Relaxed structures from a DFT study of these cases:
- C on O's site with added H near the interface of amorphous HfO2 on amorphous InGaZnO4
- C on O's site near the interface of amorphous HfO2 on amorphous InGaZnO4

They can include metastable forms and reference structures, such as a clean host or a free molecule. Learned potentials proposed many of the starting structures, and made any amorphous part.

A periodic cell (CGa20HHf40In20O159Zn20, charge -1), relaxed in r2SCAN:
261
Lattice="11 0 0 0 11 0 0 0 26.3517" pbc="T T T"
O 7.813 1.062 0.061
O 6.005 8.413 0.137
In 1.693 9.326 0.222
O 5.148 0.09 0.462
O 4.33 5.729 0.463
Ga 0.834 4.357 0.725
O 3.393 8.275 0.695
In 9.47 2.202 0.877
O 10.354 5.627 0.926
Zn 5.213 2.029 0.996
O 0.184 7.984 1.119
Zn 6.955 7.537 1.628
O 7.599 9.791 1.552
O 7.154 5.455 1.718
In 4.807 9.571 1.822
O 0.717 10.311 1.847
In 1.85 1.06 1.896
In 9.671 9.588 1.867
O 0.721 2.858 1.984
O 1.814 5.369 2.007
Zn 7.244 0.615 2.068
O 3.632 2.161 2.187
O 6.608 2.438 2.34
Ga 8.963 5.537 2.276
In 3.613 6.602 2.257
O 8.771 7.482 2.319
Ga 0.619 6.779 2.465
O 9.234 0.887 2.649
O 9.202 3.686 2.656
O 5.333 7.763 2.817
O 3.178 10.463 2.824
Zn 2.925 3.777 2.904
Zn 6.176 4.211 2.907
O 1.949 7.833 3.141
O 5.822 10.876 3.382
O 4.491 4.853 3.472
Ga 1.597 9.629 3.57
Zn 4.207 0.955 3.71
O 10.443 5.95 3.663
Zn 8.146 2.448 3.847
In 0.087 3.861 3.797
O 10.322 9.312 3.929
O 1.223 0.633 4.096
O 7.672 5.99 4.533
In 9.123 7.62 4.538
In 10.199 0.392 4.606
O 1.976 3.987 4.598
In 5.779 7.18 4.781
Ga 6.834 10.382 4.807
O 3.65 6.764 4.924
O 6.777 3.259 5.027
O 7.288 8.657 4.973
O 8.177 0.658 5.228
O 10.19 2.636 5.197
O 3.744 1.761 5.395
O 2.09 9.44 5.414
In 3.651 4.75 5.581
Ga 7.28 4.798 5.886
In 2.041 0.614 6.09
Zn 5.451 2.133 6.081
Ga 2.985 7.981 6.079
O 5.955 0.077 6.278
O 5.647 5.581 6.308
O 9.915 7.523 6.49
O 10.986 10.736 6.501
O 4.766 8.401 6.667
Zn 0.397 8.797 6.789
Ga 10.652 3.049 6.943
Ga 7.769 0.923 7.09
O 0.098 4.766 7.398
O 8.373 4.854 7.371
O 1.824 7.42 7.367
Ga 4.899 10.081 7.419
O 1.023 1.914 7.599
O 3.315 4.444 7.612
Ga 9.776 6.084 7.585
O 6.512 2.194 7.702
Zn 5.551 6.908 7.746
O 3.17 10.68 7.685
O 9.228 2.133 7.767
Zn 1.777 5.592 8.079
O 8.523 10.554 8.066
In 10.441 0.391 8.462
O 7.228 7.217 8.657
O 0.622 9.522 8.841
In 7.838 3.422 8.926
O 5.838 10.333 8.931
Zn 2.087 2.247 9.142
In 7.599 9.136 9.241
Ga 2.421 9.959 9.243
O 4.553 6.348 9.281
O 10.284 6.663 9.325
Zn 5.564 1.284 9.411
Ga 4.246 4.436 9.353
O 3.99 2.558 9.509
O 3.692 8.847 9.949
O 6.185 4.418 9.984
O 2.328 5.451 10.033
Ga 10.929 8.309 10.077
O 2.189 0.433 10.269
O 7.224 1.9 10.303
O 10.117 0.914 10.448
O 9.126 3.913 10.535
In 6.389 6.535 10.545
Ga 3.192 7.102 10.52
O 9.312 9.028 10.624
Ga 9.709 5.635 10.771
O 1.327 2.755 10.88
O 1.435 7.898 11.068
O 6.532 8.717 11.069
O 5.12 0.526 11.199
Ga 4.93 9.72 11.154
In 8.321 0.531 11.37
Zn 0.702 0.542 11.515
In 3.459 1.762 11.603
Ga 1.797 4.388 11.551
O 8.254 6.381 11.588
Zn 6.867 3.253 11.722
O 3.679 4.003 11.713
O 0.081 5.153 11.896
O 4.598 6.717 11.857
In 10.062 3.105 12.335
In 8.66 8.41 12.597
O 0.396 9.927 12.587
Ga 4.505 5.16 12.815
O 4.206 9.25 12.79
O 8.17 2.106 12.867
Ga 1.113 8.278 12.957
O 6.223 4.459 13.08
O 8.169 10.451 13.089
O 0.157 1.557 13.198
O 10.463 7.414 13.323
O 1.521 3.948 13.501
O 2.059 6.696 13.479
Zn 5.539 8.113 13.47
H 4.591 0.981 13.553
Zn 7.828 5.686 13.568
C 3.518 1.169 13.699
O 7.265 7.523 13.789
O 9.509 4.512 13.907
Hf 0.307 5.62 14.082
Zn 10.644 10.777 14.072
Zn 3.2 10.238 14.156
Hf 1.784 2.159 14.446
O 4.206 5.395 14.623
Hf 7.755 0.955 14.662
O 1.859 8.838 14.803
O 6.05 2.309 15.049
Hf 2.983 7.069 15.304
O 4.769 7.982 15.297
Hf 5.662 4.224 15.396
O 9.342 10.992 15.434
O 7.347 5.178 15.514
O 0.98 0.33 15.624
O 6.374 10.82 15.662
O 8.762 2.402 15.757
O 0.462 2.881 15.836
O 10.24 6.033 15.818
O 1.68 5.556 15.884
O 3.165 2.685 16.047
Hf 4.685 1.168 16.148
Hf 9.123 4.372 16.139
O 3.866 10.366 16.168
Hf 10.36 1.343 16.71
Hf 5.627 9.128 16.728
Hf 1.173 9.644 16.798
O 7.357 8.124 16.983
O 2.267 7.82 17.154
O 10.657 8.239 17.171
O 5.423 4.436 17.342
Hf 1.809 3.471 17.446
Hf 0.515 6.403 17.435
O 10.794 4.316 17.62
O 5.464 1.519 17.922
O 8.231 4.75 17.916
O 4.914 7.447 17.907
O 10.427 10.605 17.875
O 0.967 1.814 18.249
Hf 6.603 6.223 18.179
Hf 8.902 8.82 18.151
O 9.313 2.038 18.337
O 2.243 10.278 18.309
O 2.005 5.29 18.568
O 7.874 10.5 18.614
O 3.188 2.695 18.712
O 5.098 9.868 18.656
Hf 3.455 8.531 19.039
Hf 5.095 3.296 19.11
O 8.01 7.259 19.233
Hf 9.689 3.887 19.288
O 10.478 6.13 19.315
Hf 9.5 0.489 19.648
Hf 2.435 0.922 19.628
O 5.711 5.405 19.732
O 1.556 7.835 19.721
Hf 6.154 0.239 19.8
O 9.877 8.931 20.009
O 6.741 2.502 20.061
O 4.451 1.254 20.385
Hf 1.278 5.817 20.384
O 0.387 0.273 20.573
O 0.37 4.01 20.624
O 8.511 4.852 20.572
O 2.851 9.983 20.637
O 4.158 7.65 20.707
O 9.518 2.303 20.803
O 4.234 3.841 20.884
Hf 9.169 6.775 20.918
O 7.987 0.225 20.989
Hf 0.702 9.189 21.05
O 2.166 2.033 21.373
O 5.887 9.952 21.485
Hf 4.62 5.747 21.633
Hf 7.433 3.494 21.68
O 0.084 7.047 21.762
Hf 0.266 2.27 21.853
O 7.791 7.869 21.876
O 2.469 5.93 21.991
Hf 4.032 2.338 22.317
O 6.468 5.196 22.312
Hf 4.067 9.24 22.263
Hf 7.805 9.815 22.427
O 1.986 8.708 22.619
O 9.996 9.585 22.578
O 6.077 2.395 22.849
O 3.933 0.231 22.853
O 8.926 5.743 22.898
O 5.026 7.402 23.119
O 8.585 2.965 23.274
O 4.074 4.309 23.253
O 0.522 0.844 23.441
O 0.309 3.429 23.499
Hf 1.462 6.971 23.457
Hf 7.191 6.734 23.568
O 8.453 0.14 24.035
O 7.206 8.768 24.154
O 3.177 2.123 24.297
Hf 9.611 4.453 24.349
Hf 10.332 10.44 24.382
O 3.877 9.278 24.536
O 6.059 0.305 24.552
Hf 7.213 2.023 24.588
O 0.037 6.038 24.627
O 2.888 6.369 24.721
Hf 4.059 0.258 24.871
O 5.834 5.845 24.907
O 0.543 8.646 24.892
Hf 1.132 2.093 24.985
Hf 3.963 4.362 25.205
O 8.423 6.332 25.314
Hf 4.52 7.43 25.339
O 5.513 3.037 25.701
O 8.191 3.601 25.66
Hf 7.209 10.042 25.804
O 10.732 0.843 25.92
O 10.694 3.386 25.919
Hf 10.097 7.291 25.89
O 9.247 9.269 25.924
O 2.21 3.702 26.011
O 2.319 0.4 26.114
Zn 6.871 4.912 26.25

A periodic cell (CGa20HHf40In20O159Zn20, charge -1), relaxed in r2SCAN:
261
Lattice="11 0 0 0 11 0 0 0 26.3517" pbc="T T T"
O 7.931 1.085 0.066
O 6.04 8.451 0.152
In 1.708 9.362 0.276
O 4.364 5.744 0.426
O 5.17 0.14 0.464
Ga 0.845 4.369 0.725
O 3.421 8.306 0.687
O 10.346 5.615 0.835
In 9.587 2.154 0.942
Zn 5.198 2.06 1.03
O 0.186 7.976 1.183
O 7.713 9.821 1.51
Zn 6.932 7.529 1.646
O 7.178 5.489 1.677
In 4.839 9.618 1.826
O 0.742 10.327 1.919
Zn 7.297 0.652 2.037
In 1.902 1.094 1.952
O 0.696 2.843 1.967
O 1.811 5.415 1.988
In 9.713 9.508 1.951
Ga 8.999 5.571 2.203
In 3.635 6.616 2.201
O 3.659 2.215 2.27
O 6.658 2.509 2.265
O 8.734 7.486 2.378
O 9.233 3.731 2.589
Ga 0.669 6.82 2.572
O 9.195 0.971 2.827
O 5.303 7.788 2.833
Zn 2.951 3.849 2.942
Zn 6.188 4.243 2.872
O 3.24 10.555 2.854
O 2.009 7.887 3.188
O 5.922 10.929 3.268
O 4.534 4.934 3.431
Ga 1.701 9.703 3.613
O 10.424 5.965 3.656
Zn 4.294 1.005 3.834
Zn 8.185 2.512 3.787
In 0.032 3.841 3.801
O 10.216 9.303 4.027
O 1.195 0.661 4.149
O 1.893 4.062 4.554
O 7.579 5.942 4.591
In 8.992 7.606 4.596
In 10.139 0.355 4.756
In 5.654 7.034 4.788
Ga 6.706 10.325 4.82
O 6.839 3.184 4.997
O 3.574 6.605 5.028
O 7.108 8.581 5.018
O 10.053 2.644 5.204
O 3.755 2.19 5.433
O 2.279 9.54 5.389
O 8.099 0.347 5.56
In 3.592 4.532 5.672
O 5.266 0.03 5.754
Ga 7.231 4.712 5.923
Zn 5.581 2.035 6.037
Ga 2.899 7.941 6.034
In 2.079 0.648 6.107
O 5.564 5.39 6.392
O 9.716 7.551 6.582
O 0.053 10.768 6.606
O 4.658 8.284 6.755
Ga 10.55 3.083 6.939
Zn 0.21 8.832 6.918
O 1.633 7.458 7.228
Ga 4.834 10.044 7.246
Ga 7.902 0.667 7.397
O 0 4.802 7.42
O 8.321 4.761 7.408
O 1.042 2.026 7.475
O 6.619 2.052 7.67
O 3.121 4.486 7.741
Ga 9.641 6.082 7.651
O 3.192 10.737 7.749
Zn 5.495 6.817 7.762
O 9.315 2.087 7.925
Zn 1.65 5.749 8.093
O 6.352 10.425 8.199
O 8.898 10.575 8.49
Zn 2.25 2.937 8.624
O 7.22 7.135 8.642
In 10.77 0.566 8.729
O 0.607 9.416 8.855
In 7.834 3.311 8.971
Zn 5.564 1.202 9.196
In 7.734 9.038 9.167
O 4.091 2.58 9.331
Ga 2.409 9.96 9.258
O 4.544 6.266 9.354
O 10.169 6.681 9.399
Ga 4.434 4.398 9.541
O 3.679 8.78 9.862
O 1.974 5.84 10.047
O 1.692 0.392 10.127
O 6.291 4.407 10.054
Ga 10.919 8.297 10.156
O 7.061 1.76 10.39
O 1.484 2.955 10.448
O 4.549 0.244 10.475
O 9.006 3.9 10.593
In 6.397 6.588 10.566
Ga 3.157 7.142 10.563
O 10.051 1.152 10.735
Ga 9.613 5.614 10.823
O 9.303 9.014 10.754
O 6.494 8.822 10.888
In 3.179 1.72 11.176
O 1.446 8.18 11.204
Ga 4.849 9.625 11.155
In 8.258 0.414 11.412
O 3.692 4.261 11.396
Ga 1.742 4.508 11.356
Zn 0.558 0.318 11.663
O 8.197 6.401 11.664
Zn 6.835 3.195 11.769
O -0.001 5.054 11.897
O 4.618 6.846 11.889
In 9.966 2.986 12.288
Ga 4.466 5.215 12.743
In 8.769 8.461 12.757
O 0.018 9.855 12.771
O 8.117 2.052 12.922
O 4.352 9.389 12.876
O 6.119 4.401 13.095
Ga 1.075 8.338 13.062
H 4.614 1.103 13.183
O 0.318 1.637 13.201
O 7.98 10.427 13.187
C 3.538 1.282 13.287
O 1.727 4.066 13.316
O 10.478 7.337 13.366
O 2.033 6.733 13.463
Zn 7.739 5.661 13.579
Zn 5.614 8.185 13.556
O 9.496 4.474 13.892
O 7.311 7.539 13.852
Hf 0.303 5.582 14.035
Hf 1.994 2.357 14.25
Zn 3.314 10.443 14.192
Zn 10.803 10.937 14.257
O 4.196 5.486 14.547
Hf 7.787 0.936 14.755
O 1.92 8.915 14.77
O 6.079 2.254 15.177
Hf 2.988 7.104 15.253
O 4.759 8.057 15.337
Hf 5.477 4.151 15.386
O 9.397 0.027 15.523
O 7.222 5.123 15.501
O 1.07 0.289 15.713
O 8.926 2.43 15.752
O 0.78 2.798 15.817
O 3.48 2.898 15.805
O 1.709 5.531 15.815
O 10.244 5.998 15.793
O 6.5 10.839 15.884
Hf 9.027 4.407 16.092
O 3.956 10.564 16.114
Hf 4.837 1.271 16.523
Hf 10.495 1.4 16.749
Hf 5.695 9.143 16.754
Hf 1.188 9.608 16.834
O 7.395 8.091 16.986
O 2.288 7.772 17.122
O 10.685 8.179 17.159
Hf 1.993 3.418 17.357
O 5.425 4.385 17.362
Hf 0.544 6.319 17.369
O 10.827 4.209 17.519
O 8.246 4.73 17.912
O 4.973 7.457 17.945
O 10.541 10.604 17.892
O 5.979 1.52 18.117
Hf 6.646 6.187 18.15
Hf 8.957 8.766 18.155
O 1.105 1.896 18.345
O 3.55 2.29 18.262
O 2.324 10.228 18.304
O 9.372 1.974 18.355
O 2.079 5.162 18.517
O 5.138 9.94 18.629
O 7.973 10.43 18.668
Hf 3.528 8.515 19.053
Hf 5.265 3.274 19.188
O 8.066 7.219 19.221
Hf 9.799 3.829 19.253
O 10.576 6.074 19.256
Hf 2.584 0.85 19.626
Hf 9.617 0.444 19.666
O 5.78 5.384 19.729
O 1.657 7.803 19.726
Hf 6.309 0.247 19.817
O 9.96 8.854 20
O 6.866 2.609 20.227
Hf 1.366 5.777 20.345
O 4.581 1.301 20.388
O 8.61 4.829 20.489
O 0.498 0.2 20.57
O 0.445 4.008 20.637
O 2.982 9.982 20.629
O 4.246 7.648 20.712
O 9.675 2.257 20.789
O 4.154 3.853 20.788
Hf 9.248 6.729 20.873
O 8.095 0.212 21.011
Hf 0.76 9.154 21.054
O 2.268 2.003 21.321
O 5.989 9.919 21.504
Hf 4.661 5.747 21.601
O 0.144 6.989 21.738
Hf 7.609 3.606 21.795
Hf 0.382 2.258 21.864
O 7.938 7.83 21.907
O 2.532 5.927 21.964
Hf 4.131 2.354 22.314
O 6.491 5.229 22.294
Hf 4.164 9.251 22.28
Hf 7.893 9.785 22.439
O 2.059 8.697 22.603
O 10.102 9.559 22.574
O 8.912 5.54 22.835
O 4.038 0.261 22.851
O 6.17 2.475 22.899
O 5.07 7.406 23.116
O 4.134 4.308 23.212
O 8.75 2.851 23.308
Hf 1.533 6.956 23.431
O 0.614 0.83 23.451
O 0.426 3.419 23.507
Hf 7.245 6.721 23.571
O 8.525 0.088 24.044
O 7.216 8.763 24.142
O 3.248 2.145 24.299
Hf 9.682 4.434 24.369
Hf 10.418 10.418 24.387
O 3.956 9.302 24.519
O 6.136 0.328 24.58
Hf 7.308 2.025 24.597
O 0.099 6.034 24.578
O 2.955 6.364 24.694
Hf 4.133 0.275 24.889
O 5.892 5.869 24.904
O 0.642 8.642 24.916
Hf 1.199 2.079 25.001
Hf 3.976 4.372 25.177
O 8.52 6.399 25.214
Hf 4.581 7.45 25.323
O 8.192 3.669 25.593
O 5.534 3.091 25.742
Hf 7.308 10.036 25.795
O 10.813 0.796 25.936
O 10.728 3.338 25.919
Hf 10.179 7.292 25.862
O 9.317 9.238 25.877
O 2.238 3.718 26.021
O 2.387 0.419 26.145
Zn 6.79 4.819 26.275

A periodic cell (CGa20HHf40In20O159Zn20, net moment 1 μB), relaxed in r2SCAN:
261
Lattice="11 0 0 0 11 0 0 0 26.3517" pbc="T T T"
O 7.832 1.041 0.065
O 6.016 8.397 0.123
In 1.704 9.313 0.227
O 4.346 5.708 0.447
O 5.152 0.086 0.457
Ga 0.851 4.343 0.719
O 3.408 8.262 0.678
In 9.488 2.182 0.882
O 10.355 5.598 0.891
Zn 5.215 2.022 1.002
O 0.197 7.962 1.119
O 7.603 9.778 1.544
Zn 6.96 7.52 1.615
O 7.157 5.442 1.709
In 4.816 9.567 1.816
O 0.724 10.3 1.84
In 1.859 1.051 1.893
In 9.677 9.574 1.857
O 0.735 2.852 1.983
O 1.822 5.367 1.995
Zn 7.251 0.605 2.067
O 3.636 2.158 2.188
Ga 8.974 5.523 2.245
In 3.623 6.596 2.23
O 8.776 7.467 2.302
O 6.609 2.43 2.351
Ga 0.637 6.777 2.475
O 9.241 0.867 2.639
O 9.206 3.673 2.642
O 5.338 7.756 2.8
O 3.181 10.458 2.82
Zn 2.926 3.772 2.902
Zn 6.177 4.21 2.91
O 1.967 7.832 3.138
O 5.824 10.869 3.381
O 4.49 4.864 3.469
O 10.444 5.941 3.646
Ga 1.598 9.626 3.564
Zn 4.212 0.948 3.707
In 0.087 3.855 3.786
Zn 8.143 2.457 3.851
O 10.324 9.305 3.922
O 1.213 0.641 4.083
O 7.66 5.999 4.532
In 9.117 7.616 4.52
In 10.188 0.389 4.591
O 1.972 3.996 4.593
In 5.777 7.195 4.768
Ga 6.833 10.39 4.812
O 3.655 6.796 4.933
O 6.768 3.276 5.03
O 7.287 8.665 4.973
O 8.169 0.678 5.221
O 10.163 2.651 5.184
O 3.735 1.761 5.384
O 2.072 9.455 5.414
In 3.643 4.784 5.558
Ga 7.263 4.817 5.888
In 2.022 0.636 6.073
Zn 5.436 2.158 6.064
Ga 2.983 8.01 6.086
O 5.96 0.101 6.285
O 5.636 5.604 6.319
O 9.906 7.538 6.476
O 10.968 10.755 6.494
O 4.756 8.448 6.671
Zn 0.381 8.819 6.77
Ga 10.614 3.079 6.925
Ga 7.743 0.956 7.08
O 0.068 4.79 7.401
O 8.341 4.889 7.385
O 1.813 7.461 7.376
Ga 4.884 10.123 7.424
O 0.988 1.946 7.57
O 3.28 4.492 7.585
Ga 9.75 6.114 7.581
O 6.478 2.226 7.706
Zn 5.564 6.964 7.727
O 3.153 10.722 7.678
O 9.194 2.168 7.763
Zn 1.74 5.634 8.059
O 8.492 10.588 8.062
In 10.412 0.42 8.447
O 7.214 7.272 8.678
O 0.594 9.556 8.845
In 7.804 3.456 8.927
O 5.8 10.378 8.956
Zn 2.037 2.342 9.09
Ga 2.389 10.015 9.228
Ga 4.221 4.522 9.279
O 4.53 6.431 9.26
O 10.249 6.696 9.322
In 7.576 9.193 9.262
Zn 5.534 1.341 9.396
O 3.949 2.652 9.492
O 6.132 4.473 9.98
O 2.337 5.477 10.02
O 3.645 8.916 9.98
Ga 10.904 8.339 10.073
O 2.132 0.504 10.229
O 7.183 1.946 10.311
O 10.066 0.943 10.434
In 6.35 6.592 10.542
Ga 3.161 7.154 10.502
O 9.066 3.958 10.557
O 9.292 9.054 10.645
Ga 9.651 5.685 10.766
O 1.303 2.82 10.854
O 1.402 7.908 11.07
O 6.496 8.786 11.094
O 5.05 0.612 11.192
Ga 4.895 9.801 11.151
In 8.286 0.59 11.392
Zn 0.65 0.573 11.482
In 3.391 1.875 11.492
Ga 1.733 4.458 11.543
O 8.202 6.424 11.605
Zn 6.812 3.298 11.72
O 3.577 4.048 11.842
O 0.03 5.228 11.893
O 4.564 6.784 11.86
In 9.983 3.169 12.363
In 8.61 8.438 12.601
O 0.439 9.983 12.6
Ga 4.472 5.238 12.832
O 4.19 9.369 12.818
O 8.091 2.148 12.895
Ga 1.107 8.317 12.957
O 6.172 4.481 13.103
O 8.142 10.488 13.106
O 0.052 1.568 13.174
O 10.435 7.49 13.355
C 3.381 1.105 13.523
O 1.367 3.956 13.508
O 2.029 6.725 13.484
Zn 5.506 8.187 13.469
H 4.459 1.247 13.649
Zn 7.767 5.726 13.602
O 7.215 7.562 13.811
O 9.447 4.564 13.919
Hf 0.255 5.683 14.09
Zn 10.563 10.758 14.053
Zn 3.282 10.249 14.317
Hf 1.638 2.171 14.411
O 4.209 5.478 14.649
Hf 7.683 0.963 14.699
O 1.861 8.864 14.83
O 5.916 2.276 15.121
Hf 2.97 7.094 15.314
O 4.704 8.125 15.297
Hf 5.614 4.226 15.39
O 9.29 10.987 15.441
O 0.93 0.323 15.612
O 7.296 5.193 15.561
O 8.724 2.401 15.764
O 3.142 2.697 15.808
O 10.208 6.034 15.847
O 6.384 10.844 15.776
O 0.435 2.842 15.855
O 1.653 5.562 15.855
Hf 9.089 4.373 16.154
O 3.857 10.531 16.23
Hf 4.685 1.29 16.509
Hf 10.304 1.303 16.709
Hf 5.668 9.15 16.754
Hf 1.153 9.626 16.799
O 7.365 8.103 16.983
O 2.274 7.792 17.165
O 10.675 8.204 17.175
O 5.385 4.329 17.339
Hf 1.845 3.399 17.39
Hf 0.531 6.359 17.438
O 10.805 4.276 17.599
O 8.227 4.704 17.928
O 4.938 7.426 17.898
O 10.451 10.585 17.864
O 5.858 1.484 18.078
Hf 6.625 6.186 18.161
Hf 8.921 8.767 18.16
O 1.018 1.858 18.339
O 3.459 2.325 18.284
O 2.229 10.221 18.317
O 9.316 1.982 18.353
O 2.047 5.152 18.552
O 5.102 9.887 18.65
O 7.918 10.434 18.647
Hf 3.479 8.494 19.037
Hf 5.19 3.253 19.174
O 8.028 7.209 19.224
Hf 9.744 3.826 19.293
O 10.524 6.087 19.304
Hf 2.513 0.837 19.628
Hf 9.559 0.437 19.674
O 5.739 5.355 19.712
O 1.6 7.775 19.723
Hf 6.244 0.227 19.813
O 9.91 8.877 20.002
O 6.802 2.555 20.189
O 4.512 1.275 20.376
Hf 1.324 5.762 20.379
O 8.554 4.816 20.529
O 0.441 0.198 20.57
O 2.919 9.955 20.62
O 0.393 3.991 20.65
O 4.196 7.617 20.695
O 9.604 2.244 20.803
O 4.115 3.836 20.796
Hf 9.203 6.72 20.906
O 8.038 0.197 21.001
Hf 0.721 9.139 21.052
O 2.212 1.995 21.318
O 5.933 9.911 21.5
Hf 4.621 5.725 21.606
Hf 7.522 3.548 21.769
O 0.104 6.992 21.759
Hf 0.328 2.232 21.862
O 7.859 7.822 21.891
O 2.491 5.916 21.989
Hf 4.072 2.33 22.308
O 6.46 5.2 22.29
Hf 4.112 9.22 22.268
Hf 7.842 9.774 22.437
O 2.017 8.681 22.603
O 10.04 9.554 22.569
O 3.968 0.224 22.838
O 6.106 2.424 22.878
O 8.898 5.6 22.867
O 5.04 7.381 23.111
O 4.1 4.287 23.215
O 8.653 2.881 23.319
O 0.569 0.81 23.44
O 0.356 3.398 23.503
Hf 1.481 6.95 23.455
Hf 7.204 6.704 23.57
O 8.476 0.085 24.041
O 7.214 8.736 24.148
O 3.209 2.117 24.281
Hf 9.64 4.417 24.374
Hf 10.365 10.414 24.382
O 3.904 9.265 24.518
O 6.081 0.287 24.551
Hf 7.235 1.999 24.604
O 0.048 6.017 24.606
O 2.909 6.337 24.709
Hf 4.081 0.243 24.864
O 5.848 5.819 24.895
O 0.57 8.621 24.888
Hf 1.159 2.066 24.989
Hf 3.97 4.346 25.18
O 8.45 6.324 25.274
Hf 4.54 7.413 25.327
O 5.529 3.039 25.714
O 8.203 3.591 25.673
Hf 7.232 10.018 25.799
O 10.75 0.813 25.913
O 10.719 3.347 25.922
Hf 10.117 7.269 25.882
O 9.268 9.244 25.922
O 2.229 3.685 26.006
O 2.34 0.387 26.105
Zn 6.835 4.854 26.26
